First-principles data

At the DFT-r2SCAN level, the (100) facet of V5GaAl2 (space group #139) (7.3 Å thin film) shows a mean distance to the nearest neighbour of 2.545 Å, a distance between the film's outermost nuclei of 5.796 Å and a shortest distance between two atoms of 2.469 Å.
According to DFT-HSE06, the (001) facet of KGaSe2 (space group #15) (10.7 Å thin film) has a computed smallest direct gap of 3.472 eV.
According to DFT-HSE06, the (010) facet of HfTi2N2 (space group #71) (8.2 Å thin film) has a work function of 3.05 eV.
According to MGGAC, an Ir-for-In substitution in rocksalt indium phosphide (space group #225) (12.5% Ir substitution) has a density of states within about 0.4 eV of the Fermi level of 0.480 states/eV per atom.
According to DFT-r2SCAN, a Cu-for-Pd substitution (next to 6 Co, 2 Ni and 4 Pd) in Co7Pd3Ni2 (space group #38) (sublattice concentration 1/9) has a density of states within about 0.4 eV of the Fermi level of 0.889 states/eV per atom, a spin polarisation near the Fermi level of -68.90 %, a net spin moment of the cell of 45.98 μB and a largest spin moment on one atom of 2.018 μB.
According to DFT-PBEsol, an I-for-S substitution in niobium monosulfide (space group #164) (sublattice concentration 1/18) has a density of states within about 0.4 eV of the Fermi level of 0.623 states/eV per atom.
According to DFT-HSE06, a neutral vanadium antisite on the Sn site in V3Sn (space group #123) (V-rich limit, 32-atom supercell) (remark: doubtful: it includes the strain energy of another functional's geometry) has a defect formation energy of 0.21 eV.
At the DFT-PBEsol level, the (100) surface of WRh3 (space group Pmmn) (4.3 Å film) shows a surface energy of 2.72 J/m².
At the DFT-r2SCAN level, the (11-20) facet of La2AsSb (space group #194) (8.8 Å thin film) shows an electron affinity of 3.13 eV.
According to HSE12, a neutral Ru vacancy in Nb2RuIr9 (space group P4/mmm) (48-atom cell) has a density of states within about 0.4 eV of the Fermi level of 0.413 states/eV per atom.
At the r2SCAN+rVV10 level, the (10-10) surface of CrRh5 (space group P-62m) (8.0 Å film) shows a density of states within about 0.2 eV of the Fermi level of 1.492 states/eV per atom.
At the DFT (LDA) level, Ge2SSe3 (space group #2) shows a density of states within about 0.4 eV of the Fermi level of 0.426 states/eV per atom.
At the r2SCAN+SOC level, ScRhGe (space group #189) shows a volume of 16.4 Å³ per atom.
According to DFT-PBEsol, an Al-for-Ga substitution (next to 8 Ga, 2 Mg and 2 Zn) in MgZnGa6 (space group #123) (sublattice concentration 1/24) has a density of states within about 0.4 eV of the Fermi level of 0.365 states/eV per atom.
At the DFT-r2SCAN level, LaScAl4 (space group #51) shows a lattice constant a of 5.484 Å, a lattice constant b of 5.598 Å and a lattice constant c of 7.884 Å.
At the PET-OMAD-S (machine-learned potential) level, Hf3Rh2CuGaAl2 (space group #38) shows a lowest optical phonon at the zone centre (negative if imaginary) of 86.34 cm⁻¹.
At the PET-MAD-S 1.6 (machine-learned potential) level, the neutral N vacancy (next to 3 Ge and 1 Hf) in HfGe5N8 (space group #166) (28-atom supercell, elemental reference states) shows a defect formation energy of 1.76 eV.
According to SG4, a (11-20)-oriented film of FrLuS2 (thickness: approx. 8 Å, indexing: ordered cell, substitution: K for outermost Fr) has an electron affinity of 2.08 eV.
At the AM05 level, a Cd-for-Ga substitution in TlSe-type InGaSe2 (sublattice concentration 1/8) (remark: doubtful: it includes the strain energy of another functional's geometry) shows a substitution energy of 0.73 eV.
At the DFT-PBEsol level, ZrNiCuSi2 (space group #119) (remark: without LO-TO splitting) shows a top optical phonon of 514 cm⁻¹.
According to DFT-r2SCAN, a W-for-Ti substitution in TiFe4In (space group #216) (sublattice concentration 1/4) (remark: doubtful) has a lattice constant a of 6.901 Å, a mean distance from the doped site to its 16 nearest neighbours of 2.883 Å and a change in volume per atom of -0.479 %.
At the DFT-PBEsol level, the (001) facet of Pb8Te (space group #139) (7.5 Å thin film) (remark: doubtful) shows a density of states within about 0.2 eV of the Fermi level of 0.684 states/eV per atom.
At the v2-sregTM level, Ca2CuN2 (space group #139) shows a density of states within about 0.4 eV of the Fermi level of 0.613 states/eV per atom.
According to DFT (LDA), neutral interstitial As in Al2PAs (space group #156) (periodic cell with 64 atoms) (remark: doubtful) has a net spin moment of the cell of 0.000 μB and a largest spin moment on one atom of 0.000 μB.
According to DFT-HSE06, the (11-20) facet of In4NP3 (space group #156) (8.0 Å thin film) has an ionization potential of 5.70 eV.
According to rMS-RPBEl, a 2D form of CdI2-type silicon disulfide (N = 2 layers) has an ionization potential of 6.43 eV.
At the DFT-HSE06 level, the neutral As vacancy (site 1 of 2) in Y6As3TeS2 (space group #12) (36-atom supercell, elemental reference states) (remark: doubtful: it includes the strain energy of another functional's geometry) shows a defect formation energy of 4.20 eV.
According to DFT-r2SCAN, the (110) surface of Rb4Hg2O (space group C2/m) (12.4 Å film) has a work function of 1.84 eV.
According to DFT-r2SCAN, a Na-for-Hf substitution in cotunnite hafnia (sublattice concentration 1/8) has a net spin moment of the cell of 3 μB and a largest spin moment on one atom of 0.697 μB.
At the r2SCAN+SOC level, the (001) surface of KTlCdSnTe4 (space group I222) (12.7 Å film) (remark: doubtful: it includes the strain energy of another functional's geometry) shows a surface energy of 0.18 J/m².
According to r2SCAN+SOC, the neutral Sr vacancy in Sr2Pd4Ga3Al (space group #115) (periodic cell with 40 atoms) has a density of states within about 0.4 eV of the Fermi level of 0.480 states/eV per atom.
According to DFT (LDA), the neutral Hf vacancy (site 3 of 3) in Hf3ZrC2N2 (space group #99) (periodic cell with 32 atoms) has a density of states within about 0.4 eV of the Fermi level of 0.177 states/eV per atom.